Simulation summary

compound  space group  system  method  result
MgTiN2  I-42d  (112) surface  r2SCAN+rVV10  surface energy per unit area 2.42 J/m2
SbAsTe3  R3m  temperature: 300  Boltzmann equation in r2SCAN+rVV10  mean phonon Γ/ω at 300 K (r2SCAN BTE) 11.20 %
Ta2CaO4  Pbcm  -  r²SCAN  cell volume per atom 12.5 Å³ per atom
TaIrSi  F-43m  -  r2SCAN+rVV10  density ρ 12.95 g/cm3; ΔE vs. competing phases 78 meV per atom; cohesion energy 7.72 eV atom⁻¹